When AlIn2Zr (I4/mmm) is calculated with TPSS, the volume is 20.5 Å^3/atom. When NiAs-type VP (started as NiAs type) is calculated with DFT-PBEsol, the ρ(300 K) is 30.6 μΩ-cm. When GaIn4P4As (Imm2) is calculated with DFT (LDA) (remark: doubtful: it includes the strain energy of another functional's geometry), the enthalpy of formation is -0.23 eV atom⁻¹. We ran DFT-PBEsol on Ag3NbSe2Te2 (Cmm2) and found that its hole effective mass (harmonic mean over directions) is 0.445 m_0, its isotropic shear modulus μ (Hill approximation) is 12.57 GPa, its aggregate Young's modulus Y (VRH) is 32.38 GPa, its Poisson's ratio (Hill) is 0.288 and its vL (polycrystal) is 2.688 km/s. When Ni2FeMn3 (P4/mmm) (+1.5% biaxial strain in the (110) plane) is calculated with DFT-r2SCAN (remark: without LO-TO splitting), the highest phonon wavenumber at q = 0 (without LO–TO splitting) is 300 cm-1. When ZrIrLiAl (F-43m) is calculated with PBEsol+SOC, the electronic density of states near the Fermi level (within about 0.2 eV) is 0.921 states/eV per atom. When CdCu2SiS4 (Pmn21) is calculated with DFT-r2SCAN, the lowest optical phonon frequency at Γ (imaginary shown as negative) is 51.53 cm-1. When Sn3FeTi2 (Cmmm) is calculated with DFT-PBEsol (remark: not the ground state), the enthalpy of formation is -0.20 eV atom⁻¹.